Formula, Symmetry, Case, Theory, Calculated band gap [eV]
AgCo, R-3m, pressure: 4 GPa, HSE, 0.00